With r2SCAN meta-GGA, we obtain for TaAl3 (I4/mmm) (D022 structure, under a constant hydrostatic tension of 2 GPa, in shear on (001) along [010], other stresses relaxed, stress and strain counted from the hydrostatic state) a separation of the tantalum–aluminum neighbours most extended by the load when sheared to 0% strain of 2.875 angstrom, a separation of the tantalum–aluminum neighbours most extended by the load when sheared to 1.4% strain of 2.897 angstrom, a separation of the tantalum–aluminum neighbours most extended by the load when sheared to 3.5% strain of 2.933 angstrom, a separation of the tantalum–aluminum neighbours most extended by the load when sheared to 7% strain of 2.998 angstrom, a separation of the tantalum–aluminum neighbours most extended by the load when sheared to 10.5% strain of 3.072 angstrom and a separation of the tantalum–aluminum neighbours most extended by the load when sheared to 14% strain of 3.154 angstrom.